{"compound": "KSr₄(BO₃)₃", "space_group": "#40", "experimental value": "optical gap 3.91 eV (powder, 298 K, diffuse reflectance)", "method": "HSE06", "computed bandgap energy [eV]": 6.00}